Computed values

We ran PBEsol on HSE06 geometries on the (Au_{Si} + C_{i}) complex in Si-I (charge -2, spin 1/2, about Cs symmetry, nucleus: Si with 1 C at 1.86 Å, 3 Si at 2.30 to 2.49 Å and 1 Au at 2.42 Å, 1.86 Å from the atom with the most spin) (remark: another electronic state than HSE06's) and found that its spin density integrated over the atom's Voronoi cell is 0.018 electrons.